Task: estimate the vdW-DF-cx result for TeSe₂ [#43].
Answer: average volume per atom 26.9 Å^3/atom

Q: What does PBEsol+U give for nickel tantalate [#12]?
A: The net magnetic moment μ is 0.22 μB per atom.

Q: What does r2SCAN+D3(BJ) give for 1T-platinum disulphide [#164] (at a pressure of 1.5 GPa)?
A: The volumetric strain is -4.676 %.

Q: What does AM05 give for orthorhombic tridymite (silicon(IV) oxide) [#20] (ε_biax = +2% in the (100) plane, all other strains zero)?
A: The calculated band gap is 5.69 eV.
As measured, unstrained SiO2 (phase not stated) has a band gap of 9.0 eV (300 K).